Ir3Sb3Te8 (space group Cmcm), (010) facet | r2SCAN | γ_surf: 0.05 J m-2
Cr2SnF7 (space group P2) | r2SCAN | heat of formation: -2.77 eV atom⁻¹
YIrTe4 (space group Pnma) | r2SCAN+rVV10 | volume per atom: 28.8 A^3/atom
AlZrTe (space group P4/nmm) | r2SCAN+rVV10 | volume per atom: 22.2 A^3/atom
CuAlO2 (space group P4_12_12), (110) facet | r2SCAN | γ_surf: 1.00 J m-2
NiTiF8 (space group C2/m) | r2SCAN+rVV10 | volume per atom: 11.3 A^3/atom
CuTh2Nb3O12 (space group C2/c) | an optimally tuned hybrid with spin-orbit coupling | calculated band gap: 3.50 eV
ZrNb2C3 (space group C2/m), dilute-limit Cu incorporation | r2SCAN | solution enthalpy ΔH_sol of copper: 2.69 eV | enthalpy of dissolution per Cu atom at saturation: 2.69 eV | relaxation volume of the Cu solute: 8.8 Å3 | solution enthalpy difference (at saturation minus from the element): 0.00 eV
Rb2MgSnO4 (space group I-4) | HSE06 | volume per atom: 18.4 A^3/atom
Nb7S12F (space group P31m) | r2SCAN+rVV10 | heat of formation: -1.39 eV atom⁻¹
La3BeAlO7 (space group P63) | r2SCAN | magnetic moment per atom: 0.00 μ_B/atom
chalcopyrite ZnSiAs2 | HSEsol | calculated direct gap E_g^dir: 1.66 eV | calculated fundamental gap including spin–orbit effects: 1.59 eV | calculated density: 4.79 g cm⁻³ | E_compound − E_competing phases: -106 meV per atom; vs observed: smallest direct gap = 2.13 eV (chalcopyrite, 300 K, A transition, pseudodirect material), band gap = 1.7 eV (chalcopyrite, 298 K), density = 4.69 g/cm³ (chalcopyrite, pycnometric)